First-principles data

Formula	Space group	System	Theory	Result
SiP	P63/mmc	-	HSE06 with spin-orbit coupling where it matters, at 300 K	density of states effective mass for electrons mde with the HSE06 hybrid functional 1.60 m_0
Bi2S3	R-3m	-	HSE	density of states effective mass for electrons mde with the HSE06 hybrid functional 0.30 m_0; electron complexity factor (HSE06) 1.4; smallest principal electron effective mass (HSE06) 0.17 m_0; me* (HSE06, heaviest direction) 1.22 m_0; minimum vertical separation between the two lowest conduction bands near the CBM (HSE06) 1.43 eV; assured Fermi surface complexity factor for electrons from HSE06 1.4
BeLiSb	#160	-	HSE	density of states effective mass for electrons mde with the HSE06 hybrid functional 2.47 m_0; electron complexity factor (HSE06) 14.5; smallest principal electron effective mass (HSE06) 0.29 m_0; me* (HSE06, heaviest direction) 2.78 m_0; minimum vertical separation between the two lowest conduction bands near the CBM (HSE06) 0.09 eV; assured Fermi surface complexity factor for electrons from HSE06 14.5
Be4P2Se3Si3	#115	-	HSE06 with spin-orbit coupling where it matters, at 300 K	density of states effective mass for electrons mde with the HSE06 hybrid functional 0.48 m_0
PbSe3	#113	-	HSE06 with spin-orbit coupling where it matters, at 300 K	density of states effective mass for electrons mde with the HSE06 hybrid functional 0.17 m_0
CdMgTe4Zn2	#160	carriers: both	HSE06 with spin-orbit coupling where it matters, at 300 K	density of states effective mass for electrons mde with the HSE06 hybrid functional 0.13 m_0; HSE06 hole DOS mass 0.61 m_0
LiBeP	P63mc	-	HSE06 with spin-orbit coupling where it matters, at 300 K	density of states effective mass for electrons mde with the HSE06 hybrid functional 2.13 m_0
Tl2S3	P63mc	carriers: both	HSE06 with spin-orbit coupling where it matters, at 300 K	density of states effective mass for electrons mde with the HSE06 hybrid functional 1.42 m_0; HSE06 hole DOS mass 3.68 m_0
ZnSnF6 (zinc hexafluorostannate)	#225	-	HSE06 with spin-orbit coupling where it matters, at 300 K	density of states effective mass for electrons mde with the HSE06 hybrid functional 0.46 m_0
wurtsalt N2ZnZr	-	-	HSE06 with spin-orbit coupling where it matters, at 300 K	density of states effective mass for electrons mde with the HSE06 hybrid functional 8.54 m_0
Ba2MgCd3As4	P-4m2	carriers: both	HSE06 with spin-orbit coupling where it matters, at 300 K	density of states effective mass for electrons mde with the HSE06 hybrid functional 0.39 m_0; HSE06 hole DOS mass 0.51 m_0
MgTe2Zn	#160	carriers: electrons	HSE06 with spin-orbit coupling where it matters, at 300 K	density of states effective mass for electrons mde with the HSE06 hybrid functional 0.15 m_0
AsInSe3	#62	carriers: electrons	HSE06 with spin-orbit coupling where it matters, at 300 K	density of states effective mass for electrons mde with the HSE06 hybrid functional 0.57 m_0
F6GaIn	#225	-	HSE06 with spin-orbit coupling where it matters, at 300 K	density of states effective mass for electrons mde with the HSE06 hybrid functional 0.43 m_0
Cu2GaP3S3Si2Zn	#144	-	HSE06 with spin-orbit coupling where it matters, at 300 K	density of states effective mass for electrons mde with the HSE06 hybrid functional 1.30 m_0
PtGeTe	P213	carriers: electrons	HSE06 with spin-orbit coupling where it matters, at 300 K	density of states effective mass for electrons mde with the HSE06 hybrid functional 1.49 m_0
P2Si7Zn	#115	-	HSE06 with spin-orbit coupling where it matters, at 300 K	density of states effective mass for electrons mde with the HSE06 hybrid functional 0.50 m_0
half-Heusler NiSiTi	-	-	HSE06 with spin-orbit coupling where it matters, at 300 K	density of states effective mass for electrons mde with the HSE06 hybrid functional 1.78 m_0
In2Se3	P63mc	carriers: both	HSE06 with spin-orbit coupling where it matters, at 300 K	density of states effective mass for electrons mde with the HSE06 hybrid functional 1.41 m_0; HSE06 hole DOS mass 3.42 m_0
HgP4	R-3m	-	HSE06 with spin-orbit coupling where it matters, at 300 K	density of states effective mass for electrons mde with the HSE06 hybrid functional 0.39 m_0
AlC3NSi3	#160	-	HSE06 with spin-orbit coupling where it matters, at 300 K	density of states effective mass for electrons mde with the HSE06 hybrid functional 0.67 m_0
orthorhombic zinc germanium dinitride	#33	-	HSE06 with spin-orbit coupling where it matters, at 300 K	density of states effective mass for electrons mde with the HSE06 hybrid functional 0.22 m_0
As6Ba3Cd4Mg2	#139	carriers: both	HSE06 with spin-orbit coupling where it matters, at 300 K	density of states effective mass for electrons mde with the HSE06 hybrid functional 0.48 m_0; HSE06 hole DOS mass 1.89 m_0
AsBeGaTe	#31	-	HSE06 with spin-orbit coupling where it matters, at 300 K	density of states effective mass for electrons mde with the HSE06 hybrid functional 0.39 m_0
orthorhombic germanium(II) sulfide	#62	carriers: electrons	HSE06 with spin-orbit coupling where it matters, at 300 K	density of states effective mass for electrons mde with the HSE06 hybrid functional 0.20 m_0
GaSi4As	P63mc	-	HSE06 with spin-orbit coupling where it matters, at 300 K	density of states effective mass for electrons mde with the HSE06 hybrid functional 1.57 m_0
gamma-magnesium orthogermanate	-	-	HSE	density of states effective mass for electrons mde with the HSE06 hybrid functional 0.35 m_0; electron complexity factor (HSE06) 1; smallest principal electron effective mass (HSE06) 0.36 m_0; me* (HSE06, heaviest direction) 0.36 m_0; minimum vertical separation between the two lowest conduction bands near the CBM (HSE06) 1.53 eV; assured Fermi surface complexity factor for electrons from HSE06 1
PdPtSe2	Pmmm	carriers: both	HSE06 with spin-orbit coupling where it matters, at 300 K	density of states effective mass for electrons mde with the HSE06 hybrid functional 0.71 m_0; HSE06 hole DOS mass 0.54 m_0
ScSb3Te6	R-3m	-	HSE06 with spin-orbit coupling where it matters, at 300 K	density of states effective mass for electrons mde with the HSE06 hybrid functional 0.86 m_0
TlSbSe2	C2/c	carriers: both	HSE06 with spin-orbit coupling where it matters, at 300 K	density of states effective mass for electrons mde with the HSE06 hybrid functional 1.02 m_0; HSE06 hole DOS mass 1.47 m_0
Ba3P6Si4	#11	-	HSE06 with spin-orbit coupling where it matters, at 300 K	density of states effective mass for electrons mde with the HSE06 hybrid functional 0.67 m_0
Cu2Ga2S3Se	#5	-	HSE06 with spin-orbit coupling where it matters, at 300 K	density of states effective mass for electrons mde with the HSE06 hybrid functional 0.18 m_0